PBEsol on r2SCAN geometries predicts that vacancy-mediated migration of Pd in titanium monosilicide (space group Pnma) (on Ti's site, paired with a vacancy of Ti, axes b < c < a) (remark: not checked against measurements; activation energies built on it missed their lab check) has a migration energy along [010] of 3.26 eV, an upper-bound activation energy for migration in three dimensions of 3.74 eV and a highest saddle-point energy for solute jumps, relative to the most stable solute–vacancy pair of 1.41 eV.
GGA-PBEsol predicts that diffusion of interstitial P in copper(I) oxide (space group Pn-3m) (path: the lowest for long-range travel, charge +1) (remark: not checked against measurements) has an Em of 1.13 eV.
optB86b-vdW on r2SCAN geometries predicts that Si migration by the vacancy mechanism in Ta2AlC (space group P63/mmc) (on Al's site, paired with a vacancy of Al) (remark: not checked against measurements; activation energies built on it missed their lab check) has a migration barrier within the (001) plane of 0.70 eV and a highest saddle-point energy for solute jumps, relative to the most stable solute–vacancy pair of 0.50 eV.
r²SCAN predicts that Zr migration by the vacancy mechanism in Mo3Si (space group Pm-3n) (on Mo's site, paired with a vacancy of Mo) (remark: not checked against measurements; activation energies built on it missed their lab check) has a migration barrier in all three dimensions of 3.73 eV and a highest saddle-point energy for solute jumps, relative to the most stable solute–vacancy pair of 3.60 eV.
RPBE on r2SCAN geometries predicts that Be migration by the vacancy mechanism in Ta2C (space group P-3m1) (on Ta's site, paired with a vacancy of Ta) (remark: not checked against measurements; activation energies built on it missed their lab check) has a migration barrier within the (001) plane of 3.24 eV, an upper-bound activation energy for migration in three dimensions of 4.98 eV and a highest saddle-point energy for solute jumps, relative to the most stable solute–vacancy pair of 1.34 eV.
r²SCAN predicts that diffusion of the pair of substitutional Cl and a vacancy on Al sites along the Σ5 (310)[001] symmetric tilt grain boundary in θ-CuAl2 (remark: not checked against measurements) has a migration energy along [001] of 1.51 eV.
PBEsol on r2SCAN geometries gives vacancy-mediated migration of Be in tantalum diboride (space group P6/mmm) (on Ta's site, paired with a vacancy of Ta) (remark: not checked against measurements; activation energies built on it missed their lab check) a migration barrier within the (001) plane of 5.47 eV and a highest saddle-point energy for solute jumps, relative to the most stable solute–vacancy pair of 5.47 eV.
RPBE on r2SCAN geometries gives La migration by the vacancy mechanism in Ti (space group P63/mmc) (on Ti's site, paired with a vacancy of Ti) (remark: not checked against measurements) a migration barrier within the (001) plane of 1.21 eV, an upper-bound activation energy for migration in three dimensions of 1.26 eV, a highest saddle-point energy for solute jumps, relative to the most stable solute–vacancy pair of 1.21 eV and a binding energy of the solute–vacancy pair (positive values mean binding) of 1.06 eV.
PBEsol on r2SCAN geometries predicts that In migration by the vacancy mechanism in MoP (space group P-6m2) (on Mo's site, paired with a vacancy of Mo) (remark: not checked against measurements; a structure wasn't relaxed in its final electronic state; a saddle isn't fully relaxed; activation energies built on it missed their lab check) has a migration barrier within the (001) plane of 4.11 eV, an upper-bound activation energy for migration in three dimensions of 4.62 eV and a highest saddle-point energy for solute jumps, relative to the most stable solute–vacancy pair of 0.63 eV.
optB86b-vdW on r2SCAN geometries predicts that diffusion of interstitial Si in zirconium monocarbide (space group Fm-3m) (remark: not checked against measurements) has a migration barrier in all three dimensions of 2.09 eV and a highest saddle-point energy along the Si diffusion path relative to bulk Si of 7.09 eV.
r²SCAN predicts that vacancy-mediated migration of Sb in cobalt disilicide (space group Fm-3m) (on Si's site, paired with a vacancy of Si) (remark: not checked against measurements; an upper bound; activation energies built on it missed their lab check) has a migration barrier in all three dimensions of 1.84 eV and a highest saddle-point energy for solute jumps, relative to the most stable solute–vacancy pair of 1.43 eV.
r²SCAN predicts that vacancy-mediated migration of Pd in Ti2AlC (space group P63/mmc) (on Al's site, paired with a vacancy of Al) (remark: not checked against measurements; activation energies built on it missed their lab check) has a migration barrier within the (001) plane of 0.89 eV and a highest saddle-point energy for solute jumps, relative to the most stable solute–vacancy pair of 0.23 eV.